DFT results

[PBEsol on r2SCAN geometries] TaSi2 (P6222, no. 180), cobalt diffusion via vacancies, on the Si sublattice, in a pair with one Si vacancy: Co magnetic moment in the lowest-energy configuration = 0.0 Bohr magnetons
[PBEsol on r2SCAN geometries] Ru (P63/mmc, no. 194), cobalt diffusion via vacancies, on the Ru sublattice, in a pair with one Ru vacancy: Co magnetic moment in the lowest-energy configuration = 0.0 Bohr magnetons
[optB86b-vdW on r2SCAN geometries] WSi2 (I4/mmm, no. 139), substitutional cobalt on the tungsten site: local magnetic moment on Co = 0.62 Bohr magnetons
[optB86b-vdW on r2SCAN geometries] NiAl (Pm-3m, no. 221), substitutional cobalt on the nickel site: local magnetic moment on Co = 0.0 Bohr magnetons
[r²SCAN] Ta2AlC (P63/mmc, no. 194), substitutional cobalt on the carbon site: local magnetic moment on Co = 0.0 Bohr magnetons, relaxation volume = 13.3 Å^3, shortest Co-Ta interatomic distance = 2.28 Å
[RPBE on r2SCAN geometries] Ti2AlC (P63/mmc, no. 194), substitutional cobalt on the titanium site: local magnetic moment on Co = 0.0 Bohr magnetons
[optB86b-vdW on r2SCAN geometries] Ta (Im-3m, no. 229), cobalt diffusion via vacancies, on the Ta sublattice, in a pair with one Ta vacancy: Co magnetic moment in the lowest-energy configuration = 0.0 Bohr magnetons
[r²SCAN] Hf (P63/mmc, no. 194), cobalt diffusion via vacancies, on the Hf sublattice, in a pair with one Hf vacancy: m_Co at the TS = 1.75 Bohr magnetons, defect relaxation volume in the saddle-point configuration = -15.8 Å^3, nearest cobalt-hafnium distance at the transition state = 2.49 Å